HSE06 run on triclinic N₃H₁₂NaLiAl₇SnF₃₀ (space group P1) finished: cell volume per atom = 11 Å³ per atom
r2SCAN+U run on triclinic TiLa₃O₆ (space group P1̄) finished: theoretical density = 6.43 g cm⁻³, formation energy with respect to competing phases = 58 meV atom⁻¹
r2SCAN run on trigonal Be₃Pd₂Co (space group P3̄m1) finished: cell volume per atom = 10 Å³ per atom
r2SCAN run on rhombohedral BeSiO₃ (space group R3̄c) finished: theoretical density = 3.88 g cm⁻³, formation energy with respect to competing phases = 268 meV atom⁻¹, cohesive energy per atom = 6.14 eV per atom
r2SCAN run on orthorhombic PtIrMn₂ (space group Cmmm), (131)-oriented surface finished: surface formation energy = 2.3 J m-2
r2SCAN run on rhombohedral Fe₄LaSi₂ (space group R3̄m) (remark: the magnetic order is undecided) finished: largest local moment = 2.77 μB, net magnetization = 0.30 T, unsigned degree of spin polarisation at EF = 20 %, min(E_non-FM) − EFM = 0.0 meV per magnetic atom
AFQMC on cohesion (with the RPA's size correction) run on CdGaAsS (space group R3m) finished: AFQMC cohesive energy = 3.12 eV per atom, correlation fraction of the cohesive energy (E_coh^corr/E_coh) = 44 %
r2SCAN run on triclinic Al₃CuTe₅ (space group P1) finished: theoretical density = 4.80 g cm⁻³, formation energy with respect to competing phases = 8 meV atom⁻¹, cohesive energy per atom = 3.38 eV per atom
r2SCAN run on orthorhombic Rh₅CoFe₆ (space group Immm) finished: modulus of elasticity in shear = 85 GPa, Young's modulus E = 224 GPa
r2SCAN run on monoclinic Al₄W₂Si (space group C2/m), (311̄)-oriented surface finished: surface formation energy = 1.9 J m-2
r2SCAN run on orthorhombic AuPd₃Ni₂ (space group Amm2) finished: cell volume per atom = 14 Å³ per atom
r2SCAN+rVV10 run on orthorhombic PtOF₂ (space group Cmc2₁) finished: net magnetic moment μ = 0.0 Bohr magnetons per atom